First-principles data

Fr2MnCdBrCl5 (space group Cm)
functional: hybrid DFT (HSE06)
net moment: 0.50 μB/atom

ordered Co2Si0.5Ge0.5 (space group No. 74), on the lattice of Pd4SiGe
functional: DFT (r2SCAN)
net moment: 0.96 μB/atom